Q: What does PBEsol on HSE06 geometries give for Mn on Ga's site next to Sc on Ga's site in wurtzite GaN [P63mc] (charge 0, spin 2, about Cs symmetry, nucleus: Mn with 4 N at 1.92 to 2.04 Å, part of the defect and with the most spin) (remark: not checked against measurements)?
A: The ⁵⁵Mn quadrupole coupling constant CQ is 39.5 MHz.